Computed values

With r2SCAN+U, we obtain for Ni3RhO6 (space group R-3) an atomic volume of 10.2 Å3/atom.